[DFT (r2SCAN)] Zr₅Zn (110) in P4/mmm, 4.5-Å-thick slab: mean nearest-neighbor separation = 2.894 Å, z_max − z_min of the slab's atomic positions = 2.120 Å, shortest interatomic distance = 2.803 Å
[DFT (r2SCAN)] Ti₃Co₂ (110) in P4/mmm, 6.2-Å-thick slab (remark: doubtful): mean nearest-neighbor separation = 2.510 Å, z_max − z_min of the slab's atomic positions = 4.361 Å, shortest interatomic distance = 2.408 Å
[hybrid DFT (HSE06)] Ga₂Al₂BAs₅ (11-20) in R3m, 5.8-Å-thick slab: mean nearest-neighbor separation = 2.294 Å, z_max − z_min of the slab's atomic positions = 4.618 Å, shortest interatomic distance = 1.732 Å
[DFT (PBEsol)] Mn5Fe2 in C2/c, (001) surface, 15.6 Å film (remark: doubtful): mean nearest-neighbor separation = 2.364 Å, z_max − z_min of the slab's atomic positions = 15.08 Å, shortest interatomic distance = 2.332 Å
[DFT (r2SCAN)] Ag₂Al (100) in C2/m, 19.8-Å-thick slab: mean nearest-neighbor separation = 2.748 Å, z_max − z_min of the slab's atomic positions = 18.91 Å, shortest interatomic distance = 2.653 Å
[DFT (r2SCAN)] Sr₂Pt₂InSn₃ (010) in Cm, 4.4-Å-thick slab: mean nearest-neighbor separation = 2.813 Å, z_max − z_min of the slab's atomic positions = 2.695 Å, shortest interatomic distance = 2.698 Å
[DFT (r2SCAN)] TaSnSe₂ (11-20) in P-6m2, 6.8-Å-thick slab: mean nearest-neighbor separation = 2.628 Å, z_max − z_min of the slab's atomic positions = 5.463 Å, shortest interatomic distance = 2.478 Å
[DFT (r2SCAN)] Pd₃AuBi₂Sb₆ (0001) in R-3, 3.7-Å-thick slab: mean nearest-neighbor separation = 2.833 Å, z_max − z_min of the slab's atomic positions = 2.039 Å, shortest interatomic distance = 2.800 Å
[hybrid DFT (HSE06)] IrSbS (010) in Pca2₁, 12.0-Å-thick slab: mean nearest-neighbor separation = 2.392 Å, z_max − z_min of the slab's atomic positions = 10.47 Å, shortest interatomic distance = 2.239 Å
[hybrid DFT (HSE06)] SrZnCl4 in I41/a, (001) surface, 14.3 Å film: mean nearest-neighbor separation = 2.405 Å, z_max − z_min of the slab's atomic positions = 13.31 Å, shortest interatomic distance = 2.277 Å
[hybrid DFT (HSE06)] Na₃Ca₂BiO₆ (001) in Fddd, 5.0-Å-thick slab: mean nearest-neighbor separation = 2.203 Å, z_max − z_min of the slab's atomic positions = 3.218 Å, shortest interatomic distance = 2.091 Å
[DFT (r2SCAN)] Sc3Zn2Ga in P4/mmm, (110) surface, 9.3 Å film: mean nearest-neighbor separation = 2.841 Å, z_max − z_min of the slab's atomic positions = 7.247 Å, shortest interatomic distance = 2.824 Å
[DFT (r2SCAN)] Nb₂MoGe₆ (001) in C222, 20.1-Å-thick slab: mean nearest-neighbor separation = 2.601 Å, z_max − z_min of the slab's atomic positions = 18.23 Å, shortest interatomic distance = 2.547 Å
[DFT (r2SCAN)] Ti₆ZnAs₂ (10-10) in P-62m, 11.9-Å-thick slab: mean nearest-neighbor separation = 2.575 Å, z_max − z_min of the slab's atomic positions = 10.27 Å, shortest interatomic distance = 2.490 Å
[DFT (r2SCAN)] Mg₃Sc₄Rh (110) in P4/mmm, 4.6-Å-thick slab: mean nearest-neighbor separation = 2.850 Å, z_max − z_min of the slab's atomic positions = 2.292 Å, shortest interatomic distance = 2.576 Å
[DFT (r2SCAN)] SrMg₅Pd₂ (010) in Immm, 12.2-Å-thick slab: mean nearest-neighbor separation = 2.748 Å, z_max − z_min of the slab's atomic positions = 11.01 Å, shortest interatomic distance = 2.593 Å
[DFT (r2SCAN)] TiHfCN (110) in P4/mmm, 6.6-Å-thick slab: mean nearest-neighbor separation = 2.162 Å, z_max − z_min of the slab's atomic positions = 4.498 Å, shortest interatomic distance = 2.065 Å
[DFT (r2SCAN)] Au₄In₂Sb (10-11) in R-3m, 15.6-Å-thick slab: mean nearest-neighbor separation = 2.769 Å, z_max − z_min of the slab's atomic positions = 14.35 Å, shortest interatomic distance = 2.685 Å
[DFT (r2SCAN)] Cr₄Ni (010) in Fmmm, 5.8-Å-thick slab (remark: doubtful: the cells may be in different spin or electronic states, so their differences needn't come from the stated change): mean nearest-neighbor separation = 2.401 Å, z_max − z_min of the slab's atomic positions = 4.259 Å, shortest interatomic distance = 2.381 Å
[r²SCAN+D3(BJ)] MnCoO₄ in C2/m, nanosheet, 3-layer: mean nearest-neighbor separation = 1.872 Å, out-of-plane distance between the outermost atoms = 10.86 Å, average interlayer spacing = 4.481 Å
[DFT (r2SCAN)] LaNiGa₃ (100) in I-4m2, 4.2-Å-thick slab: mean nearest-neighbor separation = 2.479 Å, z_max − z_min of the slab's atomic positions = 2.656 Å, shortest interatomic distance = 2.379 Å
[DFT (PBEsol)] RhNi₄Cu₄ (001) in I4/mmm, 5.3-Å-thick slab: mean nearest-neighbor separation = 2.469 Å, z_max − z_min of the slab's atomic positions = 3.595 Å, shortest interatomic distance = 2.460 Å
[DFT (r2SCAN)] SrAgZnSi₂ (100) in I-4m2, 4.3-Å-thick slab: mean nearest-neighbor separation = 2.586 Å, z_max − z_min of the slab's atomic positions = 2.656 Å, shortest interatomic distance = 2.350 Å
[DFT (r2SCAN)] Zr₂Ge (10-10) in P-62m, 6.4-Å-thick slab: mean nearest-neighbor separation = 2.773 Å, z_max − z_min of the slab's atomic positions = 4.728 Å, shortest interatomic distance = 2.723 Å
[hybrid DFT (HSE06)] Cs₂PoI₆ (111) in Fm-3m, 6.8-Å-thick slab: mean nearest-neighbor separation = 3.214 Å, z_max − z_min of the slab's atomic positions = 3.468 Å, shortest interatomic distance = 2.996 Å
[DFT (r2SCAN)] TaAl (101) in I4₁/amd, 10.7-Å-thick slab: mean nearest-neighbor separation = 2.741 Å, z_max − z_min of the slab's atomic positions = 9.510 Å, shortest interatomic distance = 2.700 Å
[DFT (PBEsol)] RhCo₄Ga₅ (110) in P4/mmm, 4.1-Å-thick slab: mean nearest-neighbor separation = 2.477 Å, z_max − z_min of the slab's atomic positions = 2.515 Å, shortest interatomic distance = 2.458 Å
[DFT (r2SCAN)] SrInP (100) in Pnma, 11.1-Å-thick slab: mean nearest-neighbor separation = 2.669 Å, z_max − z_min of the slab's atomic positions = 9.493 Å, shortest interatomic distance = 2.447 Å
[DFT (PBEsol)] MnFe₄Ni₅ (110) in P4/m, 3.9-Å-thick slab: mean nearest-neighbor separation = 2.367 Å, z_max − z_min of the slab's atomic positions = 3.064 Å, shortest interatomic distance = 2.328 Å
[hybrid DFT (HSE06)] RbBeI₃ (001) in C2/m, 18.0-Å-thick slab: mean nearest-neighbor separation = 2.665 Å, z_max − z_min of the slab's atomic positions = 15.37 Å, shortest interatomic distance = 2.358 Å
[DFT (r2SCAN)] Ir2Sn3 in C2/c, (010) surface, 9.0 Å film: mean nearest-neighbor separation = 2.569 Å, z_max − z_min of the slab's atomic positions = 7.587 Å, shortest interatomic distance = 2.533 Å
[DFT (r2SCAN)] Zr4Mn in I4/m, (110) surface, 11.0 Å film: mean nearest-neighbor separation = 2.704 Å, z_max − z_min of the slab's atomic positions = 9.149 Å, shortest interatomic distance = 2.537 Å